Computed values

HSE06 gives an osmium substitutional on titanium in rutile titanium(IV) oxide in P4₂/mnm (spin-polarized, total moment 1 μB at charge state +3 and 2 μB at charge state +2) (remark: depends on the cell's size; the host also self-traps holes; such energies were too low in their lab check) a vertical emission energy for radiative hole capture at charge state +2 of 0.40 eV and an E_abs for hole photoemission to the valence band from q = +3 (vertical) of 1.94 eV.
HSE06-D3//r²SCAN+rVV10 gives Zr(NMe2)4 adsorbed on hydroxylated monoclinic HfO2(001), with 7.6 bridging OH per nm² (coverage 0.95 per nm², intact) (remark: not checked against measurements; at best metastable, as a reacted form is lower in r2SCAN+rVV10) an Ead (negative values indicate attraction to the surface) of -2.54 eV.
r2SCAN predicts that a Zn atom (bonded to 4 O; 3.17 Å from the defect) at interstitial H (charge +1; as a hydroxyl; nearest metals Zn at 2.4 Å, Zn at 2.5 Å, Zn at 2.6 Å, Ga at 2.9 Å and Zn at 3.2 Å) in amorphous 2:1:3 indium-gallium-zinc oxide (remark: not checked against measurements; a learned potential made the glass; includes a lasting rearrangement of the glass; without the cell's charged background, about 0.2 eV higher per unit of positive charge; with the core hole its sign may differ) has a ΔEB(Zn 1s, initial state) with respect to the pristine-film Zn average of 0.13 eV and an initial-state ΔBE(Zn 1s) vs. the same atom without the defect of -0.07 eV.
harmonic transition-state theory on RPBE//rev-vdW-DF2 predicts that the reaction between adsorbed cyclopentadienyl and an adsorbed oxygen atom on platinum (111) giving cyclo[CCHCHCHCH] and OH (both adsorbed) has a log10 of the forward rate constant in s⁻¹ at 200 °C, per site at unit coverages of -3.1, a log10 of the forward rate constant in s⁻¹ at 300 °C, per site at unit coverages of -0.2, a log10 of the forward rate constant in s⁻¹ at 400 °C, per site at unit coverages of 1.9 and a 300 °C reverse rate constant per site at unit coverages, log10(k/s⁻¹) of 6.0.
DD-r²SCAN gives an oxygen monovacancy adjacent to a carbon substitutional on aluminum in alpha-aluminium oxide in R3̄c (spin-polarized, total moment 1 μB at charge state 0 and 2 μB at charge state -1) (remark: it has rearranged away from the named sites; one charge is never the lowest (negative U); the same atoms are lower as another defect) a ΔQ (0/-1) of 3.67 amu^½ Å and a peak atomic displacement for the 0/-1 charge-state pair of 0.71 Å.
harmonic transition-state theory on RPBE//rev-vdW-DF2 predicts that the Rh(acac)* + H* ⟶ Rh* + Hacac* step on Rh(100) (Hacac: acetylacetone (enol), acac: acetylacetonate) has a log10 of the forward rate constant in s⁻¹ at 200 °C, per site at unit coverages of 1.7, a log10 of the forward rate constant in s⁻¹ at 300 °C, per site at unit coverages of 3.7, a log10 of the forward rate constant in s⁻¹ at 400 °C, per site at unit coverages of 5.1 and a 300 °C reverse rate constant per site at unit coverages, log10(k/s⁻¹) of 5.1.
r²SCAN+rVV10 gives the reaction Si-OH + H2S → Si-SH + H2O of one molecule with one Si-OH bond in a-SiO₂ with OH:Si = 1:6 (Si₃₆O₇₅H₆ cell) (at one 1.62 Å bond picked as typical, with the attacked Si bonded to 4 O, and the leaving O to 1 H and 1 Si at an angle of 114° to the bond, before the molecule comes) (remark: the glass is a bond-switching model) a Bader charge on the attacked Si atom of 3.25 e and a net atomic charge of the leaving O from Bader analysis of -1.46 e.
r2SCAN gives an O atom (bonded to 1 Ga and 2 Zn at 1.81 to 2.01 Å) in amorphous oxide of Ga and Zn in the atomic ratio 1:1 (melt-quench model no. 4, without defects) (remark: such values missed their lab check; a learned potential made the glass) a NQCC C_Q for ¹⁷O of 4.97 MHz and a ηQ of 0.83.
PW6B95-D3(BJ)//ωB97X-D3(BJ) gives the gas-phase ligand exchange NbH3Cp2 + Al(CH3)3 → NbH3(CH3)Cp + Al(CH3)2Cp (remark: not checked against measurements) an enthalpy change from reactants to products at 298 K of 215.4 kJ/mol.
DD-PBE0 on HSE06 geometries predicts that Mg on Ga's site next to Mg on Ga's site in wurtzite GaN in P63mc (charge -1, spin 1/2, about Cs symmetry, nucleus: Mg with 4 N at 2.01 to 2.10 Å, part of the defect, 2.1 Å from the atom with the most spin) (remark: the isotropic part lacks core polarization) has a ²⁵Mg isotropic hyperfine coupling constant of 4.80 MHz and an anisotropic ²⁵Mg hyperfine coupling constant b (A∥ = a + 2b) of -1.34 MHz.
binary-encounter-Bethe (BEB) theory on Hartree-Fock orbitals with an ωB97M-V threshold gives gaseous ZrPh(OMe)3 (name: trimethoxo(phenyl)zirconium) (remark: not checked against measurements) a total EI cross section (70 eV) of 29.3 Å², a total EI cross section (100 eV) of 29.0 Å², a total EI cross section (200 eV) of 23.5 Å², a total EI cross section (500 eV) of 14.0 Å² and a total EI cross section (1000 eV) of 8.57 Å².
r2SCAN predicts that titanium trialuminide in I4/mmm (D0₂₂, ideal tension in [100], relaxed transverse and shear stresses) has a length of the most stretched Ti–Al bond at 0% tensile strain of 2.869 Å, a length of the most stretched Ti–Al bond at 1% tensile strain of 2.880 Å, a length of the most stretched Ti–Al bond at 2.5% tensile strain of 2.898 Å, a length of the most stretched Ti–Al bond at 5% tensile strain of 2.930 Å, a length of the most stretched Ti–Al bond at 7.5% tensile strain of 2.966 Å and a length of the most stretched Ti–Al bond at 10% tensile strain of 3.004 Å.
optB88-vdW//rev-vdW-DF2 predicts that the reaction AlH3(N(CH3)3)* → AlH2(N(CH3)3)* + H* on Al/Co-terminated CoAl(110) precovered with 6.6 CO per nm² (0.91 nm² cell) (remark: the same calculation in rev-vdW-DF2 missed its lab check on clean surfaces' barriers; the saddle has no imaginary mode on a rigid slab) has a barrier height from the adsorbed reactant to the transition state of 0.95 eV, an ETS − E(gas-phase reactant) of -1.96 eV and a coverage-induced shift of the transition-state energy from its clean-surface value, both relative to the gas phase of 1.28 eV.
ωB97M-V//r²SCAN+rVV10 gives the reaction Hf(CO)* + CO(g) → Hf(CO)2* at a top Hf atom (originally bonded to 6 F; already out on the surface, 6.3 Å from its lattice site) on fluorinated monoclinic HfO2(-111), with 18.3 F per nm² (in a rebuilt form of the surface, 1.31 nm² cell) (remark: not checked against measurements; a state may be metastable; the surface has many rebuilt forms, and lower ones may exist; the surface is metastable, as it has a lower form) a reaction energy of the ligand's uptake of -0.33 eV.
r²SCAN+rVV10 gives initially bare β-Si3N4(10-10), after adsorbing 0.8 HBr per nm² (1.32 nm² cell) (remark: a rebuilt layer, which a real surface needn't reach) a Bader charge state (average net charge) of newly added H attached to 1 N of 0.45 e and a mean H-N bond length for added H bonded to 1 N of 1.017 Å.
r²SCAN+rVV10 predicts that the ligand transfer F* + SiCl2(CH3)2 → Cl* + SiFCl(CH3)2, which hands Cl to the added Zn atom (originally bonded to 5 F) on ZnF₂(110) with one added ZnF₂ unit (surface unit cell of 1.65 nm²) (remark: not checked against measurements) has a reactant adsorption energy before reaction (negative means binding) of -1.05 eV, an E(adsorbed products) − E(separated reactants) of -1.78 eV and a ΔEr between separated reactants and separated products, surface in its lowest-lying structure found of -0.88 eV.